Simulation summary

According to TASK, Si_C near the interface of 4H-SiC(11-20) capped with nitrided SiO$_{2}$ (on the 4H-SiC side, 3.8 Å from interface 2, site with 4 Si nearest neighbors) (remark: one site in one model; one charge is only metastable; the same calculation in HSE06 missed its lab check) has a transition level above valence band of 4H-SiC (+2/+1) of -0.54 eV.